Mn2CoPd (space group P-6m2)
functional: DFT (PBE)
remark: not the ground state
magnetic moment: 2.31 μB/atom

NiPtAg2Cu4 (space group P4/mmm)
functional: PET-OMat-S (machine-learned potential)
formation energy: 0.04 eV/atom

KMgAs (space group P4/nmm), +3% equibiaxial strain in (100)
functional: PET-OMAD-S (machine-learned potential)
remark: without LO-TO splitting
highest zone-center phonon: 284 cm-1

SrCaZrFeO6 (space group F-43m)
functional: MS2
density of states within about 0.2 eV of the Fermi level: 0.361 states/eV per atom
spin polarisation near the Fermi level: -100 %
largest spin moment on one atom: 1.664 μB

Li2MgIn (space group Fm-3m)
functional: PBE+SOC
density of states within about 0.2 eV of the Fermi level: 0.316 states/eV per atom
mean Fermi velocity: 9.772 10⁵ m/s

MgZnSiO4 (space group I2_12_12_1)
functional: DFT (PBE)
electron effective mass: 0.37 m_e

In5B2Sb7 (space group R3m)
functional: MACE-MPA-0 (machine-learned potential)
bulk modulus: 47 GPa

CsTlTiF6 (space group P3m1), -3% [11-20] uniaxial strain
functional: DFT (PBE)
remark: doubtful
electron effective mass: 7.12 m_e

Al2NP (space group P-6m2)
functional: SCAN
hole mass (harmonic mean over directions): 1.190 m_e

Mg6O5S (space group P2/m), -2.25% [010] uniaxial strain
functional: MACE-MPA-0 (machine-learned potential)
energy relative to the unstrained cell: 3.278 meV/atom
uniaxial stress, positive in tension: -2.909 GPa

CdCuO2 (space group R3m), +1% [0001] uniaxial strain
functional: DFT (PBE)
remark: doubtful
magnetic moment: 0.10 μB/atom

ordered Ba0.5Ca0.5HfO3 (space group P4/mmm)
functional: DFT (PBE)
density: 7.262 g/cm³
mean distance to the nearest neighbour: 2.250 Å
lattice constant a: 5.888 Å
lattice constant c: 4.158 Å
mean distance from the Ba site to its 12 nearest neighbours: 2.960 Å

Tl2As2SnS6 (space group P-3), +1.2% biaxial strain in the (0001) plane
functional: GLLB-SC
hole mass (harmonic mean over directions): 0.828 m_e

Pb3C2Ge (space group P3m1)
functional: rev-vdW-DF2
density of states within about 0.4 eV of the Fermi level: 0.280 states/eV per atom

Ti3NiSi4 (space group Pm)
functional: DFT (PBEsol)
volume: 13.7 Å³/atom

TaHfCN (space group Pmm2)
functional: DFT (PBE)
formation energy: -0.73 eV/atom

Sn3N4 (space group P31c)
functional: mBJ
electron effective mass: 0.18 m_e

MnGeO4 (space group Cmmm), keeping the MnSnO4 lattice
functional: r2SCAN meta-GGA
remark: doubtful
density of states within about 0.2 eV of the Fermi level: 0.013 states/eV per atom

WTeO6 (space group R-3)
functional: DFT (PBE)
lattice constant a: 5.171 Å
lattice constant c: 13.25 Å
density: 6.616 g/cm³
mean distance to the nearest neighbour: 1.919 Å
shortest distance from W to its first shell of neighbours: 1.918 Å
longest distance from W to its first shell of neighbours: 1.918 Å

LiMg6GaO8 (space group P4/mmm), -1% [110] uniaxial strain
functional: DFT (PBE)
mean transverse strain: 0.183 %

WMoP3As (space group Cm)
functional: BLYP
density of states within about 0.2 eV of the Fermi level: 0.200 states/eV per atom

ZrW2HfSi4 (space group Pm)
functional: SevenNet-l3i5 (machine-learned potential)
remark: doubtful: it relaxed to a cell whose proportions differ from the given one's by over 8%
shear modulus (Hill average): 63.52 GPa
Young's modulus (Hill average): 172.3 GPa

CuPt-ordered In0.5Ga0.5As
functional: LAK
computed band gap: 0.19 eV
measured: In0.5Ga0.5As (alloy, F-43m): band gap 0.72 eV (polycrystal, 300 K, direct, n = 5e16 to 2.5e18 cm-3, photoconductivity)

Ba2TiO4 (space group I4/mmm), keeping the Sr2TiO4 lattice
functional: DFT (PBEsol)
mean distance to the nearest neighbour: 2.091 Å
mean distance from the Ba site to its 9 nearest neighbours: 2.684 Å

W2Mo (space group P-3m1), -0.75% equibiaxial strain in (0001)
functional: EAM (force field)
energy relative to the unstrained cell: 2.919 meV/atom
mean in-plane stress, positive in tension: -3.948 GPa

ordered InP0.375As0.625 (space group Pm), +1% equibiaxial strain in (001)
functional: r2SCAN meta-GGA
longest distance from As to its first shell of neighbours: 2.660 Å
strain normal to the (001) plane: -0.572 %

ordered Cd0.5Zn0.5Te (space group P3m1), -0.8% [1-100] uniaxial strain
functional: DFT (PBEsol)
hole mass (harmonic mean over directions): 0.181 m_e
energy relative to the unstrained cell: 0.336 meV/atom
uniaxial stress, positive in tension: -0.380 GPa

WMoAl10 (space group P312)
functional: PET-MAD-S 1.6 (machine-learned potential)
lowest optical phonon at the zone centre (negative if imaginary): 119.8 cm⁻¹

WNb (space group Pm-3m), under an applied pressure of 8 GPa
functional: DFT (PBE)
lattice constant a: 3.204 Å
density: 13.97 g/cm³
mean distance to the nearest neighbour: 2.775 Å
shortest distance from Nb to its first shell of neighbours: 2.775 Å
longest distance from Nb to its first shell of neighbours: 2.775 Å
change in volume: -3.180 %

CdTe (space group P6_3/mmc)
functional: DFT (PBEsol)
density of states within about 0.2 eV of the Fermi level: 0.212 states/eV per atom
mean Fermi velocity: 5.000 10⁵ m/s
shear modulus (Hill average): 11.25 GPa
Young's modulus (Hill average): 31.61 GPa
elastic constant C11: 68.91 GPa
elastic constant C12: 49.11 GPa
measured: CdTe (F-43m): shear modulus 14.2 GPa, Young's modulus 38.4 GPa

D022 NbAl3 (space group I4/mmm)
functional: DFT-LDA
density of states within about 0.2 eV of the Fermi level: 0.130 states/eV per atom

AgCuIn4 (space group I422)
functional: DFT (PBEsol)
lattice constant a: 6.775 Å
lattice constant c: 5.345 Å
density: 8.536 g/cm³
mean distance to the nearest neighbour: 2.812 Å
shortest distance from Cu to its first shell of neighbours: 2.673 Å
longest distance from Cu to its first shell of neighbours: 2.881 Å